According to r2SCAN meta-GGA, the nickel hafnium sulfide Ni2HfS4 [I41/a] has a magnetization M of 0.00 μ_B/atom.